Calculated properties

r2SCAN ΔSCF on r2SCAN+rVV10 geometries predicts that a surface Ru atom (bonded to O and 9 Ru, and to C of the adsorbate; 1.1 Å below the adsorbate-free surface's top heavy atom) beside intact adsorbed butanal on (0001) face of ruthenium with 25% of its hcp hollows filled by oxygen in a 2×2 superstructure (0.99 nm⁻² coverage) (remark: its lab check passed, but had no case like this) has a Ru 3d5/2 core-level binding energy relative to E_F (calibrated against one experimental peak) of 279.99 eV, a Ru 3d5/2 BE shift from the substrate signal of -0.01 eV, a Ru 3d5/2 core-level shift excluding final-state screening, relative to the same line of the substrate of -0.02 eV and a final-state contribution to the Ru 3d5/2 core-level shift relative to the substrate peak of 0.01 eV.